aqueous scission of the Si-Si bond in SiH(OH)-Si by F⁻ together with NH$_4$⁺ on the edge of a 10-atom silicon cage terminated with H, a cluster model of Si (100), extra explicit H2O: 3, etchant: 1 mol/L, preassociated, mechanism: associative by r2SCAN-D4/SMD//B3LYP-D4 (remark: this method missed its lab check; B3LYP-D4 and ωB97M-V disagree, so the saddle may be misplaced) → Δ‡G at 25 °C (greatest increase from the reactants or any preceding local minimum) 49.0 kJ mol⁻¹, log10 of the per-bond transition state theory rate in s⁻¹ at 25 °C with 1 M preformed etchant complex 4.2
cleavage of the Ti-N bond by aqueous F⁻ in the Ti(OH)$_3$-NHTi(OH)$_3$ cluster model of an oxidized Ti nitride surface, with 3 extra explicit water molecules and 1 M etchant, route where the new group first attaches to the metal by ωB97M-V/SMD//B3LYP-D4 (remark: this method missed its lab check; the metal has fewer neighbors than in many solids, so may react far more easily than its film; the metal may hold too few waters; ωB97M-V's barriers on metals are below measured ones; forms with a further bridge, which can be much lower, were left out) → Δ‡G at 25 °C (greatest increase from the reactants or any preceding local minimum) 24.8 kJ mol⁻¹, decadic logarithm of the Eyring–Polanyi rate per bond in s⁻¹ at 25 °C with etchant at 1 mol dm⁻³ 8.4
the aqueous cleavage of the Si-O bond of SiF3-OTi(OH)3 (a cluster model of a silicate of Ti) by HF with H3O⁺, 3 further explicit waters, etchant at 1 mol/L, its parts already together, associative path by LC-ωPBE-D3(BJ)/SMD//B3LYP-D4 (remark: this method missed its lab check; the metal has fewer neighbors than in many solids, so may react far more easily than its film; the metal may hold too few waters; forms with a further bridge, which can be much lower, were left out) → effective activation Gibbs energy at 25 °C (maximum rise above the lowest preceding minimum, reactants and off-path minima included) 34.6 kJ mol⁻¹, log10 of the per-bond transition state theory rate in s⁻¹ at 25 °C with 1 M preformed etchant complex 6.7
wet-etch step in which HF in water breaks the Si–Si bond of the SiH$_3$-SiH$_3$ model of silicon, associative pathway, 6 additional explicit waters, etchant concentration 1 mol/L by LC-ωPBE-D3(BJ)/SMD//B3LYP-D4 (remark: this method missed its lab check) → Δ‡G at 25 °C (greatest increase from the reactants or any preceding local minimum) 110.9 kJ mol⁻¹, decadic logarithm of the Eyring–Polanyi rate per bond in s⁻¹ at 25 °C with etchant at 1 mol dm⁻³ -6.6
the aqueous cleavage of the Si-N bond of Si(OH)3-NH2 (a cluster model of silicon nitride) by HF, 1 further explicit water, etchant at 1 mol/L, associative path by LC-ωPBE-D3(BJ)/SMD//B3LYP-D4 (remark: this method missed its lab check; another of the molecules may react from a side branch more easily; ωB97M-V's Si-N barriers are far below those from measured etch rates) → Δ‡G at 25 °C (greatest increase from the reactants or any preceding local minimum) 30.5 kJ mol⁻¹, decadic logarithm of the Eyring–Polanyi rate per bond in s⁻¹ at 25 °C with etchant at 1 mol dm⁻³ 7.5
wet-etch step in which aqueous F⁻ breaks the Zr-O bond of the ZrO$_2$ cluster model Zr(OH)$_3$-OZr(OH)$_3$, no further explicit waters, etchant at 1 mol/L, a path on which the metal first binds the new group by ωB97M-V/C-PCM//B3LYP-D4 (remark: this method missed its lab check; the metal has fewer neighbors than in many solids, so may react far more easily than its film; the metal may hold too few waters; with so few waters the barrier may be far off; ωB97M-V's barriers on metals are below measured ones; forms with a further bridge, which can be much lower, were left out) → Δ‡G at 25 °C (greatest increase from the reactants or any preceding local minimum) 122.8 kJ mol⁻¹, decadic logarithm of the Eyring–Polanyi rate per bond in s⁻¹ at 25 °C with etchant at 1 mol dm⁻³ -8.7
the aqueous cleavage of the Si-Si bond of SiH-Si at a corner of a ten-atom cage cut from silicon and capped with H, as on a (111) face (a cluster model of silicon) by water (helped by H3PO4), 3 further explicit waters, etchant at 1 mol/L, an alternative to the lowest path found, associative path by PBE0-D3(BJ)/SMD//B3LYP-D4 (remark: this method missed its lab check) → Δ‡G at 25 °C (greatest increase from the reactants or any preceding local minimum) 160.7 kJ mol⁻¹
reaction of Ga(OH)F(H$_2$O)–OGa(OH)$_2$(H$_2$O) (model compound for Ga$_2$O$_3$) with HF and the H$_3$O⁺ ion that cleaves the Ga–O linkage in water, with 3 extra waters treated explicitly, 1 mol L⁻¹ preassembled etchant, metal first coordinates the incoming group by r2SCAN-D4/SMD//B3LYP-D4 (remark: this method missed its lab check; the metal has fewer neighbors than in many solids, so may react far more easily than its film; the metal may hold too few waters; ωB97M-V's barriers on metals are below measured ones; forms with a further bridge, which can be much lower, were left out) → Δ‡G at 25 °C (greatest increase from the reactants or any preceding local minimum) 30.8 kJ mol⁻¹, log10 of the per-bond transition state theory rate in s⁻¹ at 25 °C with 1 M preformed etchant complex 7.4
aqueous-phase oxidation of the Si-Si bond of SiH$_3$-SiH$_3$ (Si cluster model) by HO$_2$⁻, extra explicit H2O: 4, etchant: 1 mol/L, path: alternative to lowest found, mechanism: multistep oxidation by LC-ωPBE-D3(BJ)/SMD//B3LYP-D4 (remark: this method missed its lab check) → Δ‡G at 25 °C (greatest increase from the reactants or any preceding local minimum) 88.4 kJ mol⁻¹
aqueous cleavage of the Hf-O bond of Hf(OH)3-OZr(OH)3 (a cluster model of doped or mixed HfO2) by acid hydrolysis with H3O⁺, 3 additional explicit water molecules, 1 M etchant, hydrolysis by ωB97M-V/C-PCM//B3LYP-D4 (remark: this method missed its lab check; a lower path may exist; the metal has fewer neighbors than in many solids, so may react far more easily than its film; the metal may hold too few waters; ωB97M-V's barriers on metals are below measured ones; forms with a further bridge, which can be much lower, were left out) → Δ‡G at 25 °C (greatest increase from the reactants or any preceding local minimum) 76.2 kJ mol⁻¹, decadic logarithm of the Eyring–Polanyi rate per bond in s⁻¹ at 25 °C with etchant at 1 mol dm⁻³ -0.6
the aqueous cleavage of the Sc-N bond of Sc(OH)F(H2O)-NHSc(OH)2(H2O) (a cluster model of ScN) by OH⁻, 3 further explicit waters, etchant at 1 mol/L, hydrolysis by LC-ωPBE-D3(BJ)/SMD//B3LYP-D4 (remark: this method missed its lab check; the metal has fewer neighbors than in many solids, so may react far more easily than its film; the metal may hold too few waters; ωB97M-V's barriers on metals are below measured ones; forms with a further bridge, which can be much lower, were left out) → Δ‡G at 25 °C (greatest increase from the reactants or any preceding local minimum) 46.0 kJ mol⁻¹, decadic logarithm of the Eyring–Polanyi rate per bond in s⁻¹ at 25 °C with etchant at 1 mol dm⁻³ 4.7
breaking of the Sn-O bond in a cluster model of SnO, Sn(OH)-OSnOH, on reaction with H$_3$PO$_4$ in the aqueous phase, with 3 extra explicit water molecules and 1 M etchant, route where the new group first attaches to the metal by LC-ωPBE-D3(BJ)/SMD//B3LYP-D4 (remark: this method missed its lab check; rough, as its top isn't a saddle; the metal has fewer neighbors than in many solids, so may react far more easily than its film; the metal may hold too few waters; ωB97M-V's barriers on metals are below measured ones; forms with a further bridge, which can be much lower, were left out) → Δ‡G at 25 °C (greatest increase from the reactants or any preceding local minimum) 26.9 kJ mol⁻¹, decadic logarithm of the Eyring–Polanyi rate per bond in s⁻¹ at 25 °C with etchant at 1 mol dm⁻³ 8.1
Si-C bond cleavage of the Si(OH)$_3$-CF$_3$ cluster by F⁻ in aqueous solution (pristine or plasma-exposed low-k film model), associative pathway, 3 additional explicit waters, etchant concentration 1 mol/L by r2SCAN-D4/SMD//B3LYP-D4 (remark: this method missed its lab check) → Δ‡G at 25 °C (greatest increase from the reactants or any preceding local minimum) 67.8 kJ mol⁻¹, decadic logarithm of the Eyring–Polanyi rate per bond in s⁻¹ at 25 °C with etchant at 1 mol dm⁻³ 0.9
the aqueous cleavage of the Si-O bond of Si(OH)2F-OSiH3 (a cluster model of SiO2) by HF2⁻, no further explicit waters, etchant at 1 mol/L, associative path by DLPNO-CCSD(T)/CBS//B3LYP-D4 plus ωB97M-V/SMD solvation (remark: this method missed its lab check; with so few waters the barrier may be far off) → Δ‡G at 25 °C (greatest increase from the reactants or any preceding local minimum) 36.7 kJ mol⁻¹, decadic logarithm of the Eyring–Polanyi rate per bond in s⁻¹ at 25 °C with etchant at 1 mol dm⁻³ 6.4
Si-O hydrolysis of SiF$_3$-OTi(OH)$_3$(aq) by H2O (Ti silicate cluster), 3 additional explicit water molecules, pure water, associative mechanism by r2SCAN-D4/SMD//B3LYP-D4 (remark: this method missed its lab check; the vibrations don't confirm a saddle; the metal has fewer neighbors than in many solids, so may react far more easily than its film; the metal may hold too few waters; forms with a further bridge, which can be much lower, were left out) → Δ‡G at 25 °C (greatest increase from the reactants or any preceding local minimum) 45.4 kJ mol⁻¹, log10 of the Eyring rate constant per bond (s⁻¹) in pure water at 25 °C 4.8
Si–N bond cleavage in the silicon nitride cluster model Si(NH$_2$)(OH)$_2$-NH$_2$ by two HF molecules in aqueous solution, explicit solvation by 3 extra waters, 1 molar etchant in preassociated form, associative channel, distinct from the lowest channel identified by ωB97M-V/C-PCM//B3LYP-D4 (remark: this method missed its lab check; ωB97M-V's Si-N barriers are far below those from measured etch rates) → Δ‡G at 25 °C (greatest increase from the reactants or any preceding local minimum) 40.0 kJ mol⁻¹